Computed values

r2SCAN meta-GGA gives TaAl3 (I4/mmm) (D0₂₂ structure, equibiaxial tension in (110), normal direction relaxed) (remark: past the first instability in r2SCAN) an in-plane normal stress σ_[001] at σ_max (+ for tension) of 26.6 GPa, a normal stress σ acting in the plane at 90° to [001], at the highest point of the stress-strain curve (σ > 0 in tension) of 25.3 GPa, a d_min(Ta–Al) at peak stress (neighbor pairs of the unstrained lattice) of 2.62 Å, a maximum Ta–Al bond length at peak stress (bonds as defined in the unstrained crystal) of 3.25 Å, a minimum Al–Al distance at maximum stress among atoms that are neighbors in the unstrained crystal of 2.62 Å and a d_max(Al–Al) at peak stress over the neighbour pairs of the undeformed lattice of 3.25 Å. r2SCAN meta-GGA gives ZnO (P63mc) (wurtzite-type, uniaxial deformation normal to (0001) without Poisson relaxation) an in-plane normal stress σ_[2-1-10] at σ_max (+ for tension) of 7.66 GPa, a normal stress σ acting in the plane at 90° to [2-1-10], at the highest point of the stress-strain curve (σ > 0 in tension) of 7.66 GPa, a d_min(Zn–O) at peak stress (neighbor pairs of the unstrained lattice) of 2.02 Å and a maximum Zn–O bond length at peak stress (bonds as defined in the unstrained crystal) of 2.21 Å.